crystal	symmetry	functional	remark	result	observed
BeHfTe	P4/nmm	r2SCAN+rVV10	-	maximum local moment m_max 0.35 Bohr magnetons; magnetization 0.00 T; Fermi-level spin polarization magnitude 0.00 %; energy by which FM order is favored over the best competing order -6 meV per magnetic atom	-
FeCo2Ga3	P4/mmm, #123	DFT-r2SCAN	-	maximum local moment m_max 2.36 Bohr magnetons; magnetization 0.00 T; Fermi-level spin polarization magnitude 0.00 %; energy by which FM order is favored over the best competing order -26 meV per magnetic atom	-
Ta2MoS6	Cm	r2SCAN+rVV10	-	maximum local moment m_max 0.36 Bohr magnetons; magnetization 0.00 T; Fermi-level spin polarization magnitude 0.00 %; energy by which FM order is favored over the best competing order -6 meV per magnetic atom	-
Ba16Co15TiO48	P-1, #2	r2SCAN+U	the magnetic order is undecided	maximum local moment m_max 0.96 Bohr magnetons; magnetization 0.03 T	-
Tl2MnGeTe4	I-42m	DFT-r2SCAN	-	maximum local moment m_max 4.39 Bohr magnetons; magnetization 0.00 T; energy by which FM order is favored over the best competing order -17 meV per magnetic atom	-
double perovskite Ca2CrTaO6	-	DFT-HSE06	-	maximum local moment m_max 2.43 Bohr magnetons; magnetization 0.00 T; energy by which FM order is favored over the best competing order -8 meV per magnetic atom	-
CaScBi	I4/mmm	r2SCAN+rVV10	the magnetic order is undecided	maximum local moment m_max 0.54 Bohr magnetons; magnetization 0.11 T; Fermi-level spin polarization magnitude 54 %; energy by which FM order is favored over the best competing order 1 meV per magnetic atom	-
CuAl2-type FeGe2	-	revTPSS	-	maximum local moment m_max 1.42 Bohr magnetons; magnetization 0.00 T; Fermi-level spin polarization magnitude 0.00 %; energy by which FM order is favored over the best competing order -26 meV per magnetic atom	ordered moment 1 μB (for Fe, 4.2 K, approximate)